Calculated properties

Calculations on the aqueous equilibrium [Pd(C2H7NO)(H2O)2]²⁺ + C2H7NO ⇌ [Pd(C2H7NO)2]²⁺ + 2 H2O (ligand, in any protonation state: ethanolamine) with r²SCAN-D4/SMD//B3LYP-D4 with no outer waters (remark: the same calculation in ωB97M-V/SMD missed its lab check; the method's mean absolute error on like measurements is 10.1 log units) yield a log K for binding at 25 °C of 15.6.

With PBE0-D3(BJ)/SMD//B3LYP-D4 with no outer waters, we obtain for In(C2H4NO2)2(H2O)2+ + C2H4NO2- = In(C2H4NO2)3 + 2 H2O (in aqueous solution) (ligand, in any protonation state: glycinate) (remark: the same calculation in ωB97M-V/SMD missed its lab check; the method's mean absolute error on like measurements is 10.0 log units) a log K for binding at 25 °C of 15.5.

Calculations on the aqueous equilibrium [In(C2H3O2)2(H2O)4]⁺ + C2H3O2⁻ ⇌ [In(C2H3O2)3(H2O)3] + H2O (ligand, in any protonation state: acetate) with PBE0-D3(BJ)/SMD//B3LYP-D4 with no outer waters (remark: the same calculation in ωB97M-V/SMD missed its lab check; the method's mean absolute error on like measurements is 10.0 log units) yield a log K for binding at 25 °C of 9.1.

Calculations on [In(H2O)6]3+ + C6H18N4 = [In(C6H18N4)(H2O)2]3+ + 4 H2O (aqueous) (ligand, in any protonation state: triethylenetetramine) with PBE0-D3(BJ)/SMD//B3LYP-D4 with 12 explicit outer waters (remark: the same calculation in ωB97M-V/SMD missed its lab check; the method's mean absolute error on like measurements is 3.3 log units) yield a log K for binding at 25 °C of 23.6.

With PBE0-D3(BJ)/SMD//B3LYP-D4 with 12 explicit outer waters, we obtain for the reaction [Cu(H2O)6]²⁺ + C6H12NO4⁻ ⇌ [Cu(C6H12NO4)(H2O)2]⁺ + 4 H2O in aqueous solution (ligand, in any protonation state: bicinate) (remark: the same calculation in ωB97M-V/SMD missed its lab check; the method's mean absolute error on like measurements is 3.3 log units) a log K for binding at 25 °C of 16.5.

With PBE0-D3(BJ)/SMD//B3LYP-D4 with no outer waters, we obtain for the reaction [Bi(C3H4N2)(H2O)7]³⁺ + C3H4N2 ⇌ [Bi(C3H4N2)2(H2O)6]³⁺ + H2O in aqueous solution (ligand, in any protonation state: pyrazole) (remark: the same calculation in ωB97M-V/SMD missed its lab check; the method's mean absolute error on like measurements is 10.0 log units) a log K for binding at 25 °C of -0.8.

Calculations on the displacement of one H2O from [Y(H2PO4)(H2O)7]²⁺(aq) by H2PO4⁻(aq) to form [Y(H2PO4)2(H2O)6]⁺(aq) (ligand, in any protonation state: phosphate) with LC-ωPBE-D3(BJ)/SMD//B3LYP-D4 with no outer waters (remark: the same calculation in ωB97M-V/SMD missed its lab check; the method's mean absolute error on like measurements is 10.4 log units) yield a log K for binding at 25 °C of 9.3.

With ωB97M-V/SMD//B3LYP-D4 with no outer waters, we obtain for the aqueous equilibrium [Fe(C2H4NO2)(H2O)4]⁺ + C2H4NO2⁻ ⇌ [Fe(C2H4NO2)2(H2O)2] + 2 H2O (ligand, in any protonation state: glycinate) (remark: this method missed its lab check; the method's mean absolute error on like measurements is 9.3 log units) a log K for binding at 25 °C of 9.6 and a standard free energy of reaction (ΔG°_r, 25 °C) of -54.7 kJ mol⁻¹.

With PBE0-D3(BJ)/SMD//B3LYP-D4 with 12 explicit outer waters, we obtain for the aqueous equilibrium [Pd(C2H4NO2)(H2O)2]⁺ + C2H4NO2⁻ ⇌ [Pd(C2H4NO2)2] + 2 H2O (ligand, in any protonation state: glycinate) (remark: the same calculation in ωB97M-V/SMD missed its lab check; the method's mean absolute error on like measurements is 3.3 log units) a log K for binding at 25 °C of 13.5.

With PBE0-D3(BJ)/SMD//B3LYP-D4 with no outer waters, we obtain for the ligand exchange reaction [Ti(H2O)6]³⁺ + H3SiO4⁻ → [Ti(H3SiO4)(H2O)5]²⁺ + H2O in water (ligand, in any protonation state: silicate) (remark: the same calculation in ωB97M-V/SMD missed its lab check; the method's mean absolute error on like measurements is 10.0 log units) a log K for binding at 25 °C of 23.6.

With r²SCAN-D4/SMD//B3LYP-D4 with 12 explicit outer waters, we obtain for the reaction [Zn(H2O)6]²⁺ + C6H12NO4⁻ ⇌ [Zn(C6H12NO4)(H2O)2]⁺ + 4 H2O in aqueous solution (ligand, in any protonation state: bicinate) (remark: the same calculation in ωB97M-V/SMD missed its lab check; the method's mean absolute error on like measurements is 2.9 log units) a log K for binding at 25 °C of 10.5.

With LC-ωPBE-D3(BJ)/SMD//B3LYP-D4 with no outer waters, we obtain for the displacement of one H2O from [La(H3SiO4)(H2O)7]²⁺(aq) by H3SiO4⁻(aq) to form [La(H3SiO4)2(H2O)6]⁺(aq) (ligand, in any protonation state: silicate) (remark: the same calculation in ωB97M-V/SMD missed its lab check; the method's mean absolute error on like measurements is 10.4 log units) a log K for binding at 25 °C of 8.5.

Calculations on [GeCl(H2O)2]⁺ + Cl⁻ ⇌ [GeCl2(H2O)] + H2O in water with DLPNO-CCSD(T)/CBS//B3LYP-D4 plus ωB97M-V/SMD solvation with no outer waters (remark: the same calculation in ωB97M-V/SMD missed its lab check; the method's mean absolute error on like measurements is 9.5 log units) yield a log K for binding at 25 °C of 13.6.

Calculations on the reaction [Ru(C3H4N2)2(H2O)4]³⁺ + C3H4N2 ⇌ [Ru(C3H4N2)3(H2O)3]³⁺ + H2O in aqueous solution (ligand, in any protonation state: imidazole) with r²SCAN-D4/SMD//B3LYP-D4 with 12 explicit outer waters (remark: the same calculation in ωB97M-V/SMD missed its lab check; the method's mean absolute error on like measurements is 2.9 log units) yield a log K for binding at 25 °C of 8.3.

With ωB97M-V/SMD//B3LYP-D4 with 12 explicit outer waters, we obtain for the reaction [Ga(H2O)6]³⁺ + C6H15NO3 ⇌ [Ga(C6H15NO3)(H2O)5]³⁺ + H2O in aqueous solution (ligand, in any protonation state: triethanolamine) (remark: this method missed its lab check; the method's mean absolute error on like measurements is 2.5 log units) a log K for binding at 25 °C of 6.1 and a standard free energy of reaction (ΔG°_r, 25 °C) of -34.7 kJ mol⁻¹.

Calculations on the reaction [Ce(C5H7O2)(H2O)7]²⁺ + C5H7O2⁻ ⇌ [Ce(C5H7O2)2(H2O)4]⁺ + 3 H2O in aqueous solution (ligand, in any protonation state: acetylacetonate) with ωB97M-V/SMD//B3LYP-D4 with no outer waters (remark: this method missed its lab check; the method's mean absolute error on like measurements is 9.3 log units) yield a log K for binding at 25 °C of 11.1 and a standard free energy of reaction (ΔG°_r, 25 °C) of -63.4 kJ mol⁻¹.

Calculations on the aqueous equilibrium [Pb(H2O)6]²⁺ + Br⁻ ⇌ [PbBr(H2O)4]⁺ + 2 H2O with ωB97M-V/C-PCM//B3LYP-D4 with no outer waters (remark: the same calculation in ωB97M-V/SMD missed its lab check) yield a log K for binding at 25 °C of 7.3.

Calculations on the displacement of one H2O from [VO(H2O)5]²⁺(aq) by H3SiO4⁻(aq) to form [VO(H3SiO4)(H2O)4]⁺(aq) (ligand, in any protonation state: silicate) with PBE0-D3(BJ)/SMD//B3LYP-D4 with 12 explicit outer waters (remark: the same calculation in ωB97M-V/SMD missed its lab check; the method's mean absolute error on like measurements is 3.3 log units; a structure keeps a stray imaginary mode) yield a log K for binding at 25 °C of 8.3.

Calculations on the displacement of one H2O from [Ba(H2O)9]²⁺(aq) by H2PO4⁻(aq) to form [Ba(H2PO4)(H2O)8]⁺(aq) (ligand, in any protonation state: phosphate) with LC-ωPBE-D3(BJ)/SMD//B3LYP-D4 with no outer waters (remark: the same calculation in ωB97M-V/SMD missed its lab check; the method's mean absolute error on like measurements is 10.4 log units) yield a log K for binding at 25 °C of -1.0.

With ωB97M-V/SMD//B3LYP-D4 with no outer waters, we obtain for the reaction [Bi(NO3)(H2O)7]²⁺ + NO3⁻ ⇌ [Bi(NO3)2(H2O)4]⁺ + 3 H2O in aqueous solution (ligand, in any protonation state: nitrate) (remark: this method missed its lab check; the method's mean absolute error on like measurements is 9.3 log units) a log K for binding at 25 °C of 2.6 and a standard free energy of reaction (ΔG°_r, 25 °C) of -14.9 kJ mol⁻¹.

With ωB97M-V/SMD//B3LYP-D4 with no outer waters, we obtain for the uptake of C6H4O2²⁻ by [Fe(C6H4O2)2(H2O)2]⁻ in aqueous solution, yielding [Fe(C6H4O2)3]³⁻ + 2 H2O (ligand, in any protonation state: catecholate) (remark: this method missed its lab check; the method's mean absolute error on like measurements is 9.3 log units) a log K for binding at 25 °C of 20.2 and a standard free energy of reaction (ΔG°_r, 25 °C) of -115.3 kJ mol⁻¹.

With ωB97M-V/SMD//B3LYP-D4 with 12 explicit outer waters plus a DLPNO-CCSD(T) correction found without them, we obtain for the reaction of aqueous [Cd(H2O)7]2+ with Br- to form [CdBr(H2O)5]+ and 2 H2O (remark: the same calculation in ωB97M-V/SMD missed its lab check; the method's mean absolute error on like measurements is 2.3 log units) a log K for binding at 25 °C of 4.5.

With ωB97M-V/SMD//B3LYP-D4 with 12 explicit outer waters plus a DLPNO-CCSD(T) correction found without them, we obtain for aqueous complex formation ([Hg(C2H3N3)(H2O)5]^2+ + C2H3N3 = [Hg(C2H3N3)2(H2O)3]^2+ + 2 H2O) (ligand, in any protonation state: 1,2,4-triazole) (remark: the same calculation in ωB97M-V/SMD missed its lab check; the method's mean absolute error on like measurements is 2.3 log units) a log K for binding at 25 °C of 9.1.

Calculations on the reaction [Mn(H2O)6]³⁺ + SO4²⁻ ⇌ [Mn(SO4)(H2O)5]⁺ + H2O in aqueous solution (ligand, in any protonation state: sulfate) with LC-ωPBE-D3(BJ)/SMD//B3LYP-D4 with no outer waters (remark: the same calculation in ωB97M-V/SMD missed its lab check; the method's mean absolute error on like measurements is 10.4 log units) yield a log K for binding at 25 °C of 22.6.

Calculations on the reaction [Cr(H2O)6]³⁺ + C2H7NO ⇌ [Cr(C2H8NO)(OH)(H2O)4]³⁺ + H2O in aqueous solution (ligand, in any protonation state: ethanolamine) with PBE0-D3(BJ)/SMD//B3LYP-D4 with no outer waters (remark: the same calculation in ωB97M-V/SMD missed its lab check; the method's mean absolute error on like measurements is 10.0 log units) yield a log K for binding at 25 °C of 11.5.

Calculations on the reaction [Pd(C3H4N2)(H2O)3]²⁺ + C3H4N2 ⇌ [Pd(C3H4N2)2(H2O)2]²⁺ + H2O in aqueous solution (ligand, in any protonation state: pyrazole) with PBE0-D3(BJ)/SMD//B3LYP-D4 with no outer waters (remark: the same calculation in ωB97M-V/SMD missed its lab check; the method's mean absolute error on like measurements is 10.0 log units) yield a log K for binding at 25 °C of 10.1.

Calculations on aqueous complex formation ([Cu(C2H8N2)2(H2O)2]^2+ + C2H8N2 = [Cu(C2H8N2)3]^2+ + 2 H2O) (ligand, in any protonation state: ethylenediamine) with ωB97M-V/C-PCM//B3LYP-D4 with no outer waters (remark: the same calculation in ωB97M-V/SMD missed its lab check) yield a log K for binding at 25 °C of 3.7.

With PBE0-D3(BJ)/SMD//B3LYP-D4 with 12 explicit outer waters, we obtain for the reaction [Sn(C2H8NO)(OH)(H2O)2]²⁺ + C2H7NO ⇌ [Sn(C2H8NO)2(OH)2]²⁺ + H2O in aqueous solution (ligand, in any protonation state: ethanolamine) (remark: the same calculation in ωB97M-V/SMD missed its lab check; the method's mean absolute error on like measurements is 3.3 log units) a log K for binding at 25 °C of 0.9.

With r²SCAN-D4/SMD//B3LYP-D4 with 12 explicit outer waters, we obtain for the aqueous equilibrium [Ag(S2O3)(H2O)]⁻ + S2O3²⁻ ⇌ [Ag(S2O3)2]³⁻ + H2O (ligand, in any protonation state: thiosulfate) (remark: the same calculation in ωB97M-V/SMD missed its lab check; the method's mean absolute error on like measurements is 2.9 log units) a log K for binding at 25 °C of 10.3.

Calculations on Mn(C2H4NO2)(H2O)4+ + C2H4NO2- = Mn(C2H4NO2)2(H2O)2 + 2 H2O (in aqueous solution) (ligand, in any protonation state: glycinate) with LC-ωPBE-D3(BJ)/SMD//B3LYP-D4 with no outer waters (remark: the same calculation in ωB97M-V/SMD missed its lab check; the method's mean absolute error on like measurements is 10.4 log units) yield a log K for binding at 25 °C of 9.9.

With PBE0-D3(BJ)/SMD//B3LYP-D4 with 12 explicit outer waters, we obtain for [Ce(H2O)8]^3+ + C7H4O3^2- = [Ce(C7H4O3)(H2O)6]^+ + 2 H2O (aqueous) (ligand, in any protonation state: salicylate) (remark: the same calculation in ωB97M-V/SMD missed its lab check; the method's mean absolute error on like measurements is 3.3 log units) a log K for binding at 25 °C of 11.6.

With r²SCAN-D4/SMD//B3LYP-D4 with 12 explicit outer waters, we obtain for the aqueous equilibrium [Ir(H2O)6]³⁺ + C2O4²⁻ ⇌ [Ir(C2O4)(H2O)4]⁺ + 2 H2O (ligand, in any protonation state: oxalate) (remark: the same calculation in ωB97M-V/SMD missed its lab check; the method's mean absolute error on like measurements is 2.9 log units) a log K for binding at 25 °C of 13.1.